Calculated properties

| compound | system | functional | remark | O K-edge onset energy (σ = 0.25 Mb) [eV] | normalized first moment of the O K-edge XAS spectrum over 528–548 eV [eV] | energy of the 1st of 4 peaks in the oxygen K-edge X-ray absorption spectrum [eV] | hν at the 2nd of 4 O K-edge absorption maxima [eV] | O K-edge absorption peak energy (3rd of 4 peaks) [eV] | oxygen K-edge absorption peak energy (4th of 4 peaks) [eV] |
|---|---|---|---|---|---|---|---|---|---|
| amorphous InGaZnO4 | O atom (neighbours Ga at 1.85 Å (which has 4 O), Zn at 2.05 Å (5 O), In at 2.17 Å (5 O), In at 2.42 Å (5 O)), defect-free, quenched sample 6, 1 eV broadening, energy scale calibrated to ZnO's measured peak | LAK with a full core hole on r²SCAN geometries | such values missed their lab check; a learned potential made the glass | 531.91 | 538.38 | 533.4 | 535.5 | 540.0 | 541.9 |